Calculations on MnFe₃PtPd [Pmm2] with PET-OMat-S (machine-learned potential) yield a ΔE_f of -0.05 eV/atom.